intermetallic RhPd7 [Fm-3m], neutral V_Pd (next to 12 Pd), simulation box of 32 atoms by DFT-r2SCAN => density of states N(E) averaged over approximately E_F ± 0.4 eV 1.615 states/eV per atom
lanthanum telluride (La3Te4) [I-43d], neutral He_i, simulation box of 28 atoms by DFT-HSE06 => density of states N(E) averaged over approximately E_F ± 0.4 eV 0.606 states/eV per atom
intermetallic Rh2NiAl4 [R-3m], neutral V_Ni, simulation box of 28 atoms by DFT-PBEsol => density of states N(E) averaged over approximately E_F ± 0.4 eV 0.324 states/eV per atom
lanthanum palladium oxide (LaPd2O4) [I4_1/a], neutral La_Pd, simulation box of 28 atoms by HISS => density of states N(E) averaged over approximately E_F ± 0.4 eV 0.244 states/eV per atom
intermetallic BaMgAuAg [R3m], neutral Mg_Au, simulation box of 32 atoms by DFT-r2SCAN => density of states N(E) averaged over approximately E_F ± 0.4 eV 0.485 states/eV per atom
VCrPd6 [P4/mmm], Cd substituting for Pd (next to 4 Cr and 8 Pd), 1 in 24 by SOGGA => density of states N(E) averaged over approximately E_F ± 0.4 eV 0.954 states/eV per atom, spin polarization around the Fermi energy 62.47 %, M_tot per cell 15.62 μB, largest atomic spin magnetic moment 3.132 μB
vanadium manganese tin silicide (V2MnSn2Si4) [C2] by DFT-r2SCAN => density of states N(E) averaged over approximately E_F ± 0.4 eV 0.351 states/eV per atom, spin polarization around the Fermi energy -20.73 %, largest atomic spin magnetic moment 2.483 μB
Ba2Zn3In4Sn [P-4m2] by DFT-HSE06 => density of states N(E) averaged over approximately E_F ± 0.4 eV 0.320 states/eV per atom
ScZrPd4Ga2 [P-6m2], Pt substituting for Pd (next to 3 Ga, 4 Pd, 3 Sc and 1 Zr), 1 in 16 by DFT-r2SCAN => density of states N(E) averaged over approximately E_F ± 0.4 eV 0.530 states/eV per atom
D019 Al3Y, Ga_Al, substituted fraction x = 1/18 by DFT-PBEsol => density of states N(E) averaged over approximately E_F ± 0.4 eV 0.340 states/eV per atom
L12 TaCo3 [Pm-3m], As substituting for Ta, 1 in 8 by rVV10 => density of states N(E) averaged over approximately E_F ± 0.4 eV 1.137 states/eV per atom
BaSn3 [I4/mmm] by WC => density of states N(E) averaged over approximately E_F ± 0.4 eV 0.491 states/eV per atom